According to rev-vdW-DF2, an ordered monolayer of the carboxylic acid C11H5F17O2 (R-COOH → RCOO* + H*, R = 1H,1H,2H,2H-perfluorodecyl, H* on a surface anion) on adsorbate-free monoclinic ZrO2(001) surface (1.86 molecules/nm², 1 per cell) (remark: not checked against measurements; the surface may rebuild to a lower form; includes a rearrangement of the surface) has a ΔE_rxn per molecule (vs uncoated surface + gas, negative if favourable) of -3.18 eV and a reaction energy per unit area relative to the uncoated surface and gas-phase molecules (negative = favorable) of -5.9 eV/nm².